Simulation summary

WC predicts that AgF2H (R-3m) (at 4 GPa) has a calculated minimum direct energy gap of 1.622 eV.
SevenNet-0 (machine-learned potential) predicts that FeMn7 (I4/mmm) has a lowest optical-branch frequency at the BZ center (negative for an imaginary mode) of 74.08 1/cm.
DFT (LDA) gives HfRb2Cl4Br2 (C2/m) (remark: doubtful: it includes the strain energy of another functional's geometry) a ΔH_f of -2.08 eV per atom.
DFT-PBEsol predicts that CoNiInSb (Pmma) has a net magnetic moment μ of 0.16 μB per atom.
DFT-PBEsol predicts that LiHfIrGe (F-43m) has a harmonic mean of the directional hole effective masses of 0.621 m0, a Hill-averaged shear modulus G_H of 76.98 GPa, a Young's modulus (Voigt–Reuss–Hill average) of 200.4 GPa, an elastic tensor component C11 of 228.3 GPa and an elastic tensor component C12 of 138.7 GPa.
MACE-MPA-0 (machine-learned potential) gives Sn3AlY12 (P4/mmm) a Hill-averaged shear modulus G_H of 28.75 GPa, a Young's modulus (Voigt–Reuss–Hill average) of 70.65 GPa, an elastic tensor component C11 of 68.96 GPa, an elastic tensor component C12 of 31.61 GPa, an elastic tensor component C13 of 30.75 GPa and an elastic tensor component C33 of 66.87 GPa.
DFT-PBEsol predicts that Fe2CuSi (Fm-3m) has a net magnetic moment μ of 0.60 μB per atom.
DFT-HSE06 predicts that GaCuPdLa (R3m) has a near-Fermi-level density of states (DOS, window half-width ≈ 0.2 eV) of 0.608 states/eV per atom and an average Fermi velocity of 5.447 10⁵ m/s.
DFT-PBEsol gives BiAu2AgBa4 (R-3m) an average volume per atom of 32.9 A^3/atom.
rev-vdW-DF2 predicts that WAs (Pnma) has a near-Fermi-level density of states (DOS, window half-width ≈ 0.2 eV) of 0.460 states/eV per atom.
DD-RSH-CAM gives ferroelectric orthorhombic ZrO2 (+4.5% shear deformation between [010] and [100]) a calculated electronic band gap of 6.44 eV. Experimentally, unstrained ZrO2 (phase not stated) has a band gap of 5.8 eV (indirect).
DFT-HSE06 predicts that NbV2TiO8 (P2/m) (under 5 GPa pressure) has a calculated electronic band gap of 0.00 eV.
DFT-r2SCAN predicts that NiFe3Co4 (P-4m2) has a net magnetic moment μ of 1.99 μB per atom.
DFT-PBEsol predicts that YTaGa (P4/nmm) has an elastic tensor component C33 of 151.8 GPa, an elastic tensor component C44 of 51.27 GPa and a Hill-averaged Poisson ratio of 0.310.
rSCAN gives Zn4Sr2GeSi3 (P-4m2) (remark: doubtful: it includes the strain energy of another functional's geometry) a ΔH_f of -0.33 eV per atom.
DFT-PBEsol predicts that Cu3AgMo2Ni2 (P4mm) (cell parameters taken from Ti2Mo2AgCu3) has a near-Fermi-level density of states (DOS, window half-width ≈ 0.2 eV) of 1.060 states/eV per atom.